At the r2SCAN with spin–orbit coupling + Boltzmann transport level, D022 NbPd3 (I4/mmm) (remark: the same calculation in r2SCAN missed its lab check) shows an electron mean free path at 295 K, as ρλ over the phonon-limited resistivity (along a) of 10.4 nm, an electron mean free path at 295 K, as ρλ over the phonon-limited resistivity (along c) of 9.83 nm, a current-weighted electron mean free path at 295 K (along a) of 12.1 nm and a current-weighted electron mean free path at 295 K (along c) of 12.2 nm. According to PBEsol + Boltzmann transport, Mo$_{2}$CoB$_{2}$ (Immm) (remark: the same calculation in r2SCAN missed its lab check) has an electron mean free path at 295 K, as ρλ over the phonon-limited resistivity (along a) of 5.46 nm, an electron mean free path at 295 K, as ρλ over the phonon-limited resistivity (along b) of 5.82 nm, an electron mean free path at 295 K, as ρλ over the phonon-limited resistivity (along c) of 5.59 nm, a current-weighted electron mean free path at 295 K (along a) of 5.80 nm, a current-weighted electron mean free path at 295 K (along b) of 6.33 nm and a current-weighted electron mean free path at 295 K (along c) of 5.99 nm. According to RPBE + Boltzmann transport, CrB-type CaSi (Cmcm) (remark: the same calculation in r2SCAN missed its lab check) has an electron mean free path at 295 K, as ρλ over the phonon-limited resistivity (along a) of 6.94 nm, an electron mean free path at 295 K, as ρλ over the phonon-limited resistivity (along b) of 7.29 nm, an electron mean free path at 295 K, as ρλ over the phonon-limited resistivity (along c) of 8.12 nm, a current-weighted electron mean free path at 295 K (along a) of 7.89 nm, a current-weighted electron mean free path at 295 K (along b) of 8.90 nm and a current-weighted electron mean free path at 295 K (along c) of 9.30 nm. At the PBEsol + Boltzmann transport level, SrAu$_{5}$ (P6/mmm) (remark: the same calculation in r2SCAN missed its lab check) shows an electron mean free path at 295 K, as ρλ over the phonon-limited resistivity (along a) of 10.6 nm, an electron mean free path at 295 K, as ρλ over the phonon-limited resistivity (along c) of 12.9 nm, a current-weighted electron mean free path at 295 K (along a) of 12.0 nm and a current-weighted electron mean free path at 295 K (along c) of 13.4 nm. According to RPBE + Boltzmann transport, Al (Fm-3m) has an electron mean free path at 295 K, as ρλ over the phonon-limited resistivity of 20.0 nm and a current-weighted electron mean free path at 295 K of 21.3 nm. At the PBEsol + Boltzmann transport level, VIr3 (Pm-3m) (remark: the same calculation in r2SCAN missed its lab check) shows an electron mean free path at 295 K, as ρλ over the phonon-limited resistivity of 9.24 nm and a current-weighted electron mean free path at 295 K of 10.9 nm. According to RPBE + Boltzmann transport, NbRh$_{3}$ (Pm-3m) (remark: the same calculation in r2SCAN missed its lab check) has an electron mean free path at 295 K, as ρλ over the phonon-limited resistivity of 9.83 nm and a current-weighted electron mean free path at 295 K of 11.7 nm. At the r2SCAN with spin–orbit coupling + Boltzmann transport level, hexagonal WC (remark: the same calculation in r2SCAN missed its lab check) shows an electron mean free path at 295 K, as ρλ over the phonon-limited resistivity (along a) of 19.3 nm, an electron mean free path at 295 K, as ρλ over the phonon-limited resistivity (along c) of 24.1 nm, a current-weighted electron mean free path at 295 K (along a) of 22.6 nm and a current-weighted electron mean free path at 295 K (along c) of 27.6 nm. At the r2SCAN + Boltzmann transport level, YMgCu$_{4}$ (F-43m) (remark: this method missed its lab check) shows an electron mean free path at 295 K, as ρλ over the phonon-limited resistivity of 9.91 nm and a current-weighted electron mean free path at 295 K of 10.7 nm. At the PBEsol + Boltzmann transport level, AlB2-type MgB$_{2}$ (remark: the same calculation in r2SCAN missed its lab check; the phonons aren't converged) shows an electron mean free path at 295 K, as ρλ over the phonon-limited resistivity (along a) of 14.6 nm, an electron mean free path at 295 K, as ρλ over the phonon-limited resistivity (along c) of 19.6 nm, a current-weighted electron mean free path at 295 K (along a) of 19.3 nm and a current-weighted electron mean free path at 295 K (along c) of 21.9 nm. According to r2SCAN + Boltzmann transport, 6R-CaSi2 (R-3m) (remark: this method missed its lab check) has an electron mean free path at 295 K, as ρλ over the phonon-limited resistivity (along a) of 14.0 nm, an electron mean free path at 295 K, as ρλ over the phonon-limited resistivity (along c) of 27.8 nm, a current-weighted electron mean free path at 295 K (along a) of 16.1 nm and a current-weighted electron mean free path at 295 K (along c) of 31.8 nm. According to RPBE + Boltzmann transport, δ-Pd2Al3 (P-3m1) (remark: the same calculation in r2SCAN missed its lab check) has an electron mean free path at 295 K, as ρλ over the phonon-limited resistivity (along a) of 19.7 nm, an electron mean free path at 295 K, as ρλ over the phonon-limited resistivity (along c) of 21.1 nm, a current-weighted electron mean free path at 295 K (along a) of 21.3 nm and a current-weighted electron mean free path at 295 K (along c) of 23.1 nm. According to r2SCAN with spin–orbit coupling + Boltzmann transport, Ti$_{2}$SnC MAX phase (remark: the same calculation in r2SCAN missed its lab check) has an electron mean free path at 295 K, as ρλ over the phonon-limited resistivity (along a) of 9.40 nm, an electron mean free path at 295 K, as ρλ over the phonon-limited resistivity (along c) of 9.78 nm, a current-weighted electron mean free path at 295 K (along a) of 10.0 nm and a current-weighted electron mean free path at 295 K (along c) of 10.2 nm. At the r2SCAN + Boltzmann transport level, L12 NbRu3 (Pm-3m) (remark: this method missed its lab check; the mean free path is too short for Boltzmann transport to be reliable) shows an electron mean free path at 295 K, as ρλ over the phonon-limited resistivity of 3.80 nm and a current-weighted electron mean free path at 295 K of 4.97 nm. At the r2SCAN with spin–orbit coupling + Boltzmann transport level, L12 TaIr$_{3}$ (remark: the same calculation in r2SCAN missed its lab check) shows an electron mean free path at 295 K, as ρλ over the phonon-limited resistivity of 15.6 nm and a current-weighted electron mean free path at 295 K of 18.0 nm. At the r2SCAN with spin–orbit coupling + Boltzmann transport level, L10 PtCd (remark: the same calculation in r2SCAN missed its lab check) shows an electron mean free path at 295 K, as ρλ over the phonon-limited resistivity (along a) of 25.7 nm, an electron mean free path at 295 K, as ρλ over the phonon-limited resistivity (along c) of 30.9 nm, a current-weighted electron mean free path at 295 K (along a) of 28.2 nm and a current-weighted electron mean free path at 295 K (along c) of 32.1 nm. At the PBEsol + Boltzmann transport level, Li$_{5}$Ni$_{3}$N$_{3}$ (P-62m) (remark: the same calculation in r2SCAN missed its lab check) shows an electron mean free path at 295 K, as ρλ over the phonon-limited resistivity (along a) of 33.8 nm, an electron mean free path at 295 K, as ρλ over the phonon-limited resistivity (along c) of 36.0 nm, a current-weighted electron mean free path at 295 K (along a) of 36.2 nm and a current-weighted electron mean free path at 295 K (along c) of 36.7 nm. At the r2SCAN + Boltzmann transport level, MgCuSn (F-43m) (remark: this method missed its lab check) shows an electron mean free path at 295 K, as ρλ over the phonon-limited resistivity of 18.6 nm and a current-weighted electron mean free path at 295 K of 19.4 nm. At the RPBE + Boltzmann transport level, orthorhombic Ni$_{3}$Sb (with the a axis shorter than b) (remark: the same calculation in r2SCAN missed its lab check) shows an electron mean free path at 295 K, as ρλ over the phonon-limited resistivity (along a) of 6.60 nm, an electron mean free path at 295 K, as ρλ over the phonon-limited resistivity (along b) of 6.23 nm, an electron mean free path at 295 K, as ρλ over the phonon-limited resistivity (along c) of 6.42 nm, a current-weighted electron mean free path at 295 K (along a) of 6.96 nm, a current-weighted electron mean free path at 295 K (along b) of 6.73 nm and a current-weighted electron mean free path at 295 K (along c) of 6.80 nm. According to r2SCAN + Boltzmann transport, A15 Mo$_{3}$Si (remark: this method missed its lab check) has an electron mean free path at 295 K, as ρλ over the phonon-limited resistivity of 7.38 nm and a current-weighted electron mean free path at 295 K of 7.68 nm. According to r2SCAN with spin–orbit coupling + Boltzmann transport, Ru2B3 (P63/mmc) (remark: the same calculation in r2SCAN missed its lab check) has an electron mean free path at 295 K, as ρλ over the phonon-limited resistivity (along a) of 30.7 nm, an electron mean free path at 295 K, as ρλ over the phonon-limited resistivity (along c) of 23.1 nm, a current-weighted electron mean free path at 295 K (along a) of 33.9 nm and a current-weighted electron mean free path at 295 K (along c) of 25.4 nm. According to r2SCAN with spin–orbit coupling + Boltzmann transport, Al$_{8}$Mo$_{3}$ (C2/m) (remark: the same calculation in r2SCAN missed its lab check; it has a gap in HSE06, so may be no metal) has an electron mean free path at 295 K, as ρλ over the phonon-limited resistivity (xx, along a) of 21.7 nm, an electron mean free path at 295 K, as ρλ over the phonon-limited resistivity (yy, along b) of 18.0 nm, an electron mean free path at 295 K, as ρλ over the phonon-limited resistivity (zz) of 24.8 nm, a current-weighted electron mean free path at 295 K (xx, along a) of 33.3 nm, a current-weighted electron mean free path at 295 K (yy, along b) of 29.9 nm and a current-weighted electron mean free path at 295 K (zz) of 37.5 nm. According to RPBE + Boltzmann transport, Al2NiSc (Cmcm) (remark: the same calculation in r2SCAN missed its lab check) has an electron mean free path at 295 K, as ρλ over the phonon-limited resistivity (along a) of 8.93 nm, an electron mean free path at 295 K, as ρλ over the phonon-limited resistivity (along b) of 7.06 nm, an electron mean free path at 295 K, as ρλ over the phonon-limited resistivity (along c) of 8.68 nm, a current-weighted electron mean free path at 295 K (along a) of 9.88 nm, a current-weighted electron mean free path at 295 K (along b) of 7.90 nm and a current-weighted electron mean free path at 295 K (along c) of 9.25 nm. At the RPBE + Boltzmann transport level, S-Al$_{2}$CuMg (remark: the same calculation in r2SCAN missed its lab check) shows an electron mean free path at 295 K, as ρλ over the phonon-limited resistivity (along a) of 19.1 nm, an electron mean free path at 295 K, as ρλ over the phonon-limited resistivity (along b) of 17.9 nm, an electron mean free path at 295 K, as ρλ over the phonon-limited resistivity (along c) of 19.4 nm, a current-weighted electron mean free path at 295 K (along a) of 21.1 nm, a current-weighted electron mean free path at 295 K (along b) of 19.7 nm and a current-weighted electron mean free path at 295 K (along c) of 21.4 nm. At the PBEsol + Boltzmann transport level, W$_{5}$Si$_{3}$ (I4/mcm) (remark: the same calculation in r2SCAN missed its lab check; the mean free path is too short for Boltzmann transport to be reliable) shows an electron mean free path at 295 K, as ρλ over the phonon-limited resistivity (along a) of 3.10 nm, an electron mean free path at 295 K, as ρλ over the phonon-limited resistivity (along c) of 2.97 nm, a current-weighted electron mean free path at 295 K (along a) of 3.48 nm and a current-weighted electron mean free path at 295 K (along c) of 3.38 nm. According to RPBE + Boltzmann transport, Cu$_{2}$As (P4/nmm) (remark: the same calculation in r2SCAN missed its lab check) has an electron mean free path at 295 K, as ρλ over the phonon-limited resistivity (along a) of 6.16 nm, an electron mean free path at 295 K, as ρλ over the phonon-limited resistivity (along c) of 6.26 nm, a current-weighted electron mean free path at 295 K (along a) of 6.53 nm and a current-weighted electron mean free path at 295 K (along c) of 6.38 nm. According to RPBE + Boltzmann transport, fcc Cu has an electron mean free path at 295 K, as ρλ over the phonon-limited resistivity of 37.0 nm and a current-weighted electron mean free path at 295 K of 38.1 nm. According to PBEsol + Boltzmann transport, CaNi$_{2}$Si$_{2}$ (I4/mmm) (remark: the same calculation in r2SCAN missed its lab check) has an electron mean free path at 295 K, as ρλ over the phonon-limited resistivity (along a) of 6.73 nm, an electron mean free path at 295 K, as ρλ over the phonon-limited resistivity (along c) of 9.68 nm, a current-weighted electron mean free path at 295 K (along a) of 7.45 nm and a current-weighted electron mean free path at 295 K (along c) of 10.2 nm. According to PBEsol + Boltzmann transport, CaNiN (P42/mmc) (remark: the same calculation in r2SCAN missed its lab check) has an electron mean free path at 295 K, as ρλ over the phonon-limited resistivity (along a) of 34.6 nm, an electron mean free path at 295 K, as ρλ over the phonon-limited resistivity (along c) of 26.1 nm, a current-weighted electron mean free path at 295 K (along a) of 35.8 nm and a current-weighted electron mean free path at 295 K (along c) of 29.6 nm. At the RPBE + Boltzmann transport level, cubic Laves phase Al$_{2}$Sc (remark: the same calculation in r2SCAN missed its lab check) shows an electron mean free path at 295 K, as ρλ over the phonon-limited resistivity of 7.43 nm and a current-weighted electron mean free path at 295 K of 8.23 nm. According to r2SCAN + Boltzmann transport, FeB-type TiSi (remark: this method missed its lab check) has an electron mean free path at 295 K, as ρλ over the phonon-limited resistivity (along a) of 15.4 nm, an electron mean free path at 295 K, as ρλ over the phonon-limited resistivity (along b) of 14.7 nm, an electron mean free path at 295 K, as ρλ over the phonon-limited resistivity (along c) of 15.7 nm, a current-weighted electron mean free path at 295 K (along a) of 16.3 nm, a current-weighted electron mean free path at 295 K (along b) of 15.5 nm and a current-weighted electron mean free path at 295 K (along c) of 16.7 nm. At the RPBE + Boltzmann transport level, BaAg5 (P6/mmm) (remark: the same calculation in r2SCAN missed its lab check) shows an electron mean free path at 295 K, as ρλ over the phonon-limited resistivity (along a) of 6.28 nm, an electron mean free path at 295 K, as ρλ over the phonon-limited resistivity (along c) of 7.93 nm, a current-weighted electron mean free path at 295 K (along a) of 7.44 nm and a current-weighted electron mean free path at 295 K (along c) of 8.39 nm.